With HISS, we obtain for the point defect Vac<sub>Si</sub> in α-quartz SiO<sub>2</sub> (M<sub>tot</sub> = 1 μ_B at q = -1, M<sub>tot</sub> = 0 μ_B at q = -2, metastable state at q = -2) (remark: one charge is never the lowest (negative U); one vibration describes it poorly; such values missed their lab check) a Huang Rhys factor (charge -1, from the geometry of charge -2) of 55, an effective phonon energy (charge -1, along the -1/-2 configuration coordinate) of 22 meV, a Huang Rhys factor (charge -2, from the geometry of charge -1) of 60, an effective phonon energy (charge -2, along the -1/-2 configuration coordinate) of 21 meV, an emission width at 0 K (electron capture at charge -1) of 0.59 eV and an emission width at 0 K (hole capture at charge -2) of 0.56 eV.